Calculated properties

Within r2SCAN+rVV10, the (100) surface of rock salt (Fm-3m) AlN (Δμ<sub>H2O</sub> = -1.0 eV relative to a free H2O molecule at 0 K, lowest-energy termination found) (remark: this method missed its lab check) is found to have a surface energy per unit area of 0.29 J/m^2.
Within r2SCAN+rVV10, Pbca Hf<sub>0.5</sub>Zr<sub>0.5</sub>O<sub>2</sub> (011) (a the long axis, H2O chemical potential -1.0 eV versus a free molecule at 0 K, lowest-energy termination among those found) (remark: this method missed its lab check) is found to have a surface energy per unit area of 1.22 J/m^2.